Computed values

crystal; space group; method; result
Ba3Al2; #65; DFT-r2SCAN; "bare plasma frequency ωpl 2.23 eV; Fermi-surface rms average of vF 3.26 ×10⁵ m/s; resistivity–mean free path product (ρλ) 35.2 ×10⁻¹⁶ Ω m²; lowest Drude plasma frequency 1.87 eV; Drude plasma energy (maximum over directions) 2.63 eV; product of bulk resistivity and mean free path (ρ0λ) along the optimal axis 24.4 ×10⁻¹⁶ Ω m²"
La10Ge4N3; I4/mmm; DFT-r2SCAN; "average net Bader charge per La atom 1.35 e; average net Bader charge per Ge atom -1.99 e; average net Bader charge per N atom -1.84 e"
orthorhombic Eu2TiO5; -; r2SCAN shifted to the HSE06 gap; "long-wavelength limit of the optical refractive index n∞ 1.99; high-frequency dielectric constant 3.96; n(589 nm) 2.04; Δn(λ → ∞) 0.004; birefringence at 589 nm 0.008; constringence 24"
FeInAlF6; #5; r2SCAN+U shifted to the HSE06 gap; "index of refraction along c at a wavelength of 589 nm 1.59; b-axis refractive index at 589 nm 1.61; refractive index at 589 nm for light polarized along a 1.61"
BaGeAs2; #15; r2SCAN+rVV10; "energy above the convex hull 19 meV/atom; cohesive energy Ec 3.85 eV/atom; crystallographic density Dx 5.30 g/cm^3"
Y4NiRh; #15; DFT-r2SCAN; resistivity–mean free path product along the worst axis 41.9 ×10⁻¹⁶ Ω m²
Rb2AuAs; #63; r2SCAN+rVV10; ΔEf -0.6 eV/atom
YbCd(OH)2Cl2; #156; r2SCAN+rVV10; calculated band gap with SOC 0.00 eV
Ag2SiTe2Se; #36; r2SCAN+rVV10 shifted to the HSE06 gap; "refractive index at 589 nm for light polarized along a 3.65; b-axis refractive index at 589 nm 3.18; index of refraction along c at a wavelength of 589 nm 3.17"
ScHfRh4Si2; #38; DFT-r2SCAN; "3p-projected electron count per Si site in the occupied bands 2.8; occupied Si 3p band centre relative to EF -4.34 eV"
VP2O7; #14; r2SCAN+U shifted to the HSE06 gap; "threshold energy for direct absorption of 1 per micrometer 2.99 eV; calculated absorption edge offset above Eg 0.03 eV; threshold energy for direct absorption of 10 per micrometer 4.24 eV; direct-transition absorption coefficient α(589 nm) 0.00 per μm; ideal PCE at 0.5 μm absorber thickness (direct transitions only) 2.8 %"
Ba2SrTeO6; Fm-3m; DFT-HSE06; calculated band-gap energy 5.3 eV